{"formula": "missing O atom with S added, near the boundary of amorphous HfO2 on amorphous In2O3", "case": "2.4 Å into the amorphous In2O3 from interface 1", "xc": "HSE06", "remark": "one site in one model", "net spin magnetic moment in charge state +3 [μB]": 1, "distance from the S atom to its nearest bonded neighbor, O, in the +3 charge state [Å]": 1.593, "q_IAO(S), charge state +3 [e]": 0.49, "max. Hirshfeld spin per atom (S, q = +3) [μB]": 0.49}
{"formula": "slab model of the monoclinic ZrO2 (-111) surface (P21/c, free-standing, 6 cation layers)", "case": "bare, doped with 2 Sc for Zr and 1 O vacancy per 44 Å² cell, dopants in the second cation layer", "xc": "r2SCAN+rVV10", "remark": "not checked against measurements; includes a move of the O vacancy to the surface", "⟨ECoN⟩ of Sc": 6.55, "mean Sc bond distance [Å]": 2.175, "average Bader charge of Sc [e]": 2.12, "minimum Sc–Sc separation [Å]": 3.40, "distance from the O vacancy to the nearest Sc atom [Å]": 4.72, "bond-vector change averaged over bonds far from the dopants [Å]": 0.06}